Computed values

| crystal | system | method | remark | total spin magnetic moment of the cell [Bohr magnetons] | maximum local spin moment [Bohr magnetons] |
|---|---|---|---|---|---|
| triclinic double perovskite strontium magnesium molybdate | H_O (site 1 of 3), 1-in-24 replacement | r²SCAN | doubtful: the moment doesn't fit the electron count, so bands are partly filled on this k-mesh | 0.779 | 0.165 |